Computed values

compound; symmetry; system; measured; functional; remark; result
PbB2HfSe6; R-3; -; -; DFT-PBEsol; -; lowest optical phonon frequency at Γ (imaginary shown as negative) 22.41 cm-1
BiScSb2S6; R3m; -; -; r2SCAN+D3(BJ)-ATM; -; electron band mass 0.27 m₀
Ba4Sr2Te3S3; Cm; -; -; DFT-PBEsol; -; "longitudinal sound velocity v_l (polycrystalline) 3.740 km s⁻¹; isotropic aggregate V_S 2.143 km s⁻¹; elastic Debye temperature θ_D 217.2 K"
KLaAg2I6; R3; -; -; hybrid DFT (HSE06); -; calculated lowest direct band-gap energy E_dir 2.930 eV
LuSc3Ti2Co6; Cm; -; -; DFT-PBEsol; -; E_form -0.4 eV/atom
L11 PtCu; R-3m; -; "a = 2.7, c = 12.9 Å (L1_1 (rhombohedral, ordered)); PtCu (hongshiite, R-3m): density 15.63 g/cm³"; DFT (r2SCAN); -; "a 2.723 Å; c lattice constant 12.73 Å; ρ_calc 15.77 g/cc; average nearest-neighbor distance ⟨d_NN⟩ 2.640 Å"
Ni3AgAu2In6; R-3; -; -; DFT (r2SCAN); -; E_form -0.2 eV/atom
Al2BP2As; P3m1; biaxial ε_∥ = -1%, (10-10) plane; -; DFT-PBEsol; -; "lowest optical phonon frequency at Γ (imaginary shown as negative) 82.57 cm-1; mean κ_lat (T = 300 K) 39.36 W m⁻¹ K⁻¹; κ_lat ⊥ c at room temperature 43.45 W m⁻¹ K⁻¹; c-axis lattice thermal conductivity at room temperature 31.20 W m⁻¹ K⁻¹; mean κ_lat of the monoisotopic crystal at room temperature 39.62 W m⁻¹ K⁻¹"
In4BP4Sb; R3m; external pressure of 3 GPa; -; DFT (r2SCAN); -; mean atomic volume 24 Å³/atom
GaAl3N4; C2/m; biaxial ε_∥ = -1%, (001) plane; -; OFR2; -; mean atomic volume 8 Å³/atom
Y2Ag2Ga; Cmmm; on the lattice of Y2Cu2Ga; -; DFT (r2SCAN); -; calculated bandgap 0.0 eV
TaRu3Al2; Cmmm; -; -; PET-OMat-S (machine-learned potential); without LO-TO splitting; ω_max(Γ) 332 cm-1
Ag2Ga2SeSTe2; P1; -; -; DFT-PBEsol; -; E_form -0.3 eV/atom
AgHfPd; P4/nmm; -; -; DFT-PBEsol; -; lowest optical phonon frequency at Γ (imaginary shown as negative) 79.50 cm-1
SrPdPt2O6; Cmmm; biaxial ε_∥ = +4.5%, (100) plane; -; DFT-PBEsol; -; "density of electronic states g(E) within roughly 0.2 eV on either side of the Fermi level 0.352 states/eV per atom; elastic strain energy 40.52 meV/atom; half-trace of the in-plane stress tensor (compression negative) 11.12 GPa"
ScZr3N4; Cmmm; -; -; PET-OMat-S (machine-learned potential); without LO-TO splitting; ω_max(Γ) 517 cm-1